When Si4GeC3 [Cm] (uniaxial strain ∥ [010]: +0.75%) is calculated with DFT (PBE), the mean density of states in a window of roughly ±0.2 eV centred on EF is 0.126 states/eV per atom and the σ (uniaxial, tension positive) is 1.358 GPa.
We ran mBJ on HfZrO4 [P4/mmm] and found that its electron band mass is 1.18 m_0.
When ordered Sr0.5Ca0.5Mg2Bi2 [P2/m] is calculated with DFT (PBEsol), the E_f is -0.59 eV/atom.
When Ga3In2AlN6 [Cm] is calculated with DFT (LDA), the electron band mass is 0.15 m_0.
We ran DFT (PBEsol) on Ag6InSn [P4/mmm] (+2% uniaxial strain along [001], other dimensions held) and found that its calculated Eg is 0.00 eV.
When ReMoW2S8 [Pmm2] (uniaxial strain ∥ [100]: +1.5%) is calculated with PBE+D3(BJ), the d_max from Re to its first coordination shell is 2.406 angstrom and the avg. transverse strain εT is -0.325 %.
We ran DFT (LDA) on cubic perovskite lanthanum aluminum oxide and found that its electron band mass is 0.51 m_0.
When an atomically thin sheet of RbF (rubidium fluoride) is calculated with DFT (r2SCAN), the electron band mass is 0.85 m_0.